Simulation summary

formula  space group  theory  remark  enthalpy of formation [eV atom⁻¹]
Cd2SnPbBi4  I-4  DFT (LDA)  -  0.13
Hf3Ga5  Pmmm  DFT (LDA)  -  -0.51
TaNbCo  Fmmm  DFT-r2SCAN  -  -0.15
La2Ni4AsPN2  No. 38  optB86b-vdW  doubtful: it includes the strain energy of another functional's geometry  -0.90
AgInRuH6  No. 149  DFT (LDA)  -  -0.05
Sr2MgCrO6  No. 87  DFT-r2SCAN  -  -2.61
Ge2C3  No. 119  MACE-MPA-0 (machine-learned potential)  -  0.66
Ag2NiSn  No. 123  BLYP  -  0.24
Mg4SeTe3  No. 31  DFT-HSE06  -  -1.13
Hf3Ru2Ir  P4/mmm  DFT-r2SCAN  -  -0.89
NaIn2GaCl4  No. 10  DFT-PBEsol  -  -0.99
Cs2SrHgCl6  No. 225  r²SCAN+D3(BJ)  doubtful: it includes the strain energy of another functional's geometry  -2.08